DFT results

gamma-MoC in P-6m2, No. 187, Ni-for-Mo substitution, substituted fraction x = 1/18 / rMS-RPBEl (remark: doubtful: it includes the strain energy of another functional's geometry) / substitution energy: 3.17 eV
TiWPt2Si4 in P4/mmm, No. 123, Ta-for-Ti substitution, substituted fraction x = 1/4 / AM05 (remark: doubtful: it includes the strain energy of another functional's geometry) / substitution energy: 0.76 eV
LiPbBr3 in P2_1/m, No. 11, Na-for-Li substitution, substituted fraction x = 1/6 / r2SCAN+SOC (remark: doubtful: it includes the strain energy of another functional's geometry) / substitution energy: 0.07 eV
Y4O in Pm-3m, F substituting for O, 1 in 8 / SevenNet-0 (machine-learned potential) / substitution energy: 0.75 eV
Ti2GaC MAX phase in P63/mmc, Sb substituting for Ga, 1 in 8 / r²SCAN / substitution energy: -0.39 eV
kotulskite (PdTe) in P6_3/mmc, No. 194, W-for-Pd substitution, substituted fraction x = 1/16 / PET-OMat-S (machine-learned potential) / substitution energy: 2.13 eV
Mg2Pb5Se7 in P-1, Au substituting for Mg, 1 in 4 / HSE06 (remark: doubtful: it includes the strain energy of another functional's geometry) / substitution energy: 3.33 eV
Ti4Zr2C5 in C2/m, Nb substituting for Zr, 1 in 6 / HSE06 (remark: doubtful: it includes the strain energy of another functional's geometry) / substitution energy: 0.78 eV
BSe, Si-for-B substitution in a sheet, substituted fraction x = 1/32 / PBEsol / substitution energy: 2.10 eV
AgCu2O4 in C2/c, No. 15, Zn-for-Cu substitution, substituted fraction x = 1/8 / HSE06 / substitution energy: -1.04 eV
Ba3SiO5 in I4/mcm, No. 140, Sr-for-Ba substitution (8-fold site), substituted fraction x = 1/12 / r2SCAN+D3(BJ) (remark: doubtful: it includes the strain energy of another functional's geometry) / substitution energy: -0.16 eV
ZrRhP in Pnma, No. 62, Fe-for-Rh substitution, substituted fraction x = 1/8 / LDA (remark: doubtful: it includes the strain energy of another functional's geometry) / substitution energy: 0.56 eV
MgO2 in Pa-3, B substituting for O, 1 in 32 / rSCAN (remark: doubtful: it includes the strain energy of another functional's geometry) / substitution energy: 3.67 eV
Hf4C2SbTe in P-6m2, N substituting for C, 1 in 8 / optPBE-vdW / substitution energy: -0.96 eV
Pd5S2 in P-1, Cu substituting for Pd (10-fold site), 1 in 20 / PBEsol / substitution energy: 0.13 eV
PdZn8 in I4/mmm, No. 139, Mg-for-Zn substitution (next to 2 Pd and 10 Zn), substituted fraction x = 1/24 / SevenNet-0 (machine-learned potential) / substitution energy: -0.28 eV
chalcopyrite CuAlSe2 in I-42d, Sc substituting for Cu, 1 in 8 / MACE-MPA-0 (machine-learned potential) / substitution energy: -0.69 eV
Ti5Ta3C4 in Cm, Si substituting for C (next to 2 Ta and 4 Ti), 1 in 8 / r2SCAN+SOC (remark: doubtful: it includes the strain energy of another functional's geometry) / substitution energy: 3.55 eV
TiNiAl2 in P3m1, Au substituting for Ni, 1 in 9 / r²SCAN / substitution energy: 0.25 eV
RbVN2 in Fd-3m, No. 227, As-for-N substitution, substituted fraction x = 1/16 / HSE06 (remark: doubtful: the cell's symmetry or starting geometry may have kept it from a lower structure) / substitution energy: 1.85 eV
ordered Hf0.5Zr0.5NiGe2 in P4mm, No. 99, Y-for-Zr substitution, substituted fraction x = 1/4 / r2SCAN+rVV10+SOC / substitution energy: 0.09 eV
ScIr6Si4 in P-6m2, No. 187, As-for-Si substitution (6-fold site), substituted fraction x = 1/12 / SevenNet-l3i5 (machine-learned potential) / substitution energy: 1.10 eV
hexagonal WN in P-6m2, No. 187, B-for-N substitution, substituted fraction x = 1/18 / PET-OMAD-S (machine-learned potential) / substitution energy: -0.84 eV
ZrW4O12 in I4/mmm, Mo substituting for W, 1 in 8 / PET-MAD-S 1.6 (machine-learned potential) / substitution energy: 0.42 eV